Calculated properties

bare Cu(111) versus hydroxylated hexagonal La2O3(0001), with 10.0 OH per nm², initial uptake of (cyclopentadienyl)tris(dimethylamido)hafnium with no inhibitor, at 10 Pa precursor by transition-state theory on optB88-vdW//r²SCAN+rVV10 (no better than guessing on published processes) (remark: r2SCAN+rVV10 missed its lab check on sticking probabilities; first steps on ideal surfaces, not a film's selectivity; the slab has a lower form; this approach missed its lab check on selectivity; uptake on Cu(111) may be too high) → log10 of the uptake selectivity for Cu(111) over La2O3 (ratio of rates) at 150 °C -0.1, log10 of the uptake selectivity for Cu(111) over La2O3 (ratio of rates) at 250 °C -0.7, log10 of the uptake selectivity for Cu(111) over La2O3 (ratio of rates) at 350 °C -0.7